Simulation summary

According to PBE, tetragonal GaSb (100) in I-4m2 (16.6 Å thick film) has a work function of 4.23 eV. In the lab, GaSb (F-43m) shows a work function of 4 eV (single crystal, (100) face, p-type).
At the PBE level, SnSiO4 in C2 shows a formation energy of -1.98 eV per atom.
At the SevenNet-0 (machine-learned potential) level, triclinic ordered Sr0.5Ca1.5Pd2In in P1 shows a shear modulus (Hill average) of 14.49 GPa, a Young's modulus (Hill average) of 39.91 GPa, a highest zone-centre vibration of the computed cell of 163.2 cm⁻¹, an energy of mixing from Sr2Pd2In and Ca2Pd2In in the C2/c structure of 5.273 meV/atom, a Poisson's ratio (Hill average) of 0.377 and a longitudinal speed of sound in a polycrystal of 3.525 km/s.
According to WC+SOC, orthorhombic TiTaGe2Si2 in F222 has a calculated band gap of 0.00 eV.